First-principles data

formula & space group & case & theory & remark & result \\
\hline
Ga2SiSe (102) & I-42d & - & r2SCAN+rVV10 & - & surface energy 0.91 J/m² \\
Ti3Nb2Ge3 (11-22) & P6_3/mcm & - & r2SCAN meta-GGA & - & surface energy 1.91 J/m² \\
SmCrO3 & Pnma & (121) surface & r2SCAN meta-GGA & on (121), N next to Cr and Sm, H to O & energy of NH3's fragments side by side in r2SCAN -1.05 eV \\
Hf2SiAs3 & P-4m2 & - & r2SCAN meta-GGA & - & shear modulus 62 GPa; Young's modulus 160 GPa \\
Mn3Fe (102) & Pmmm & - & r2SCAN meta-GGA & - & surface energy 1.87 J/m² \\
LiMg6In8RuF40 & P-1 & - & r2SCAN meta-GGA & - & density 4.36 g/cm³; cohesive energy 4.34 eV/atom \\
Fe7Ni (110) & Im-3m & - & RPBE & - & adsorption energy of H by RPBE -0.55 eV; adsorption energy of OH by RPBE -0.59 eV; adsorption energy of H less that of OH by RPBE 0.04 eV \\
Pt7Au & Fm-3m & (111) surface & r2SCAN meta-GGA & - & adsorption energy of H by r2SCAN -0.58 eV; adsorption energy of OOH by r2SCAN 3.792 eV; adsorption energy of H less that of OOH by r2SCAN -4.37 eV \\
AsTeSe2 & P1 & - & HSE06 hybrid DFT & - & computed least direct gap 1.08 eV; computed band gap with spin-orbit coupling 0.93 eV \\
InSbSe & Pnma & - & r2SCAN meta-GGA & - & bulk modulus 24 GPa \\
Zn4V2O9 & P2_1 & - & r2SCAN meta-GGA & - & shear modulus 36 GPa; Young's modulus 98 GPa \\
CsRe(PO4)2 & P-3 & - & r2SCAN meta-GGA & the magnetic order is undecided & largest atomic moment 0.93 μB; magnetisation 0.00 T; lead of parallel spins over the best other order -1 meV per magnetic atom \\
NbPd2 & Immm & - & r2SCAN meta-GGA & - & density 10.87 g/cm³; energy above competing phases -34 meV/atom; cohesive energy 5.31 eV/atom; states at Fermi level 0.58 per eV per atom \\
hexagonal Sb2Te (01-11) & - & - & r2SCAN+rVV10 & - & surface energy 0.46 J/m² \\
ordered Mg0.2Hg0.8Te & I-4m2 & iodine interstitial defect & r2SCAN+rVV10 & - & volume that one added I atom takes up 42.2 Å³; change of the cell's net moment with one I atom added 0.00 μB \\
Cs2HgGeTe4 & I-42m & - & HSE06 hybrid DFT & - & computed least direct gap 1.61 eV \\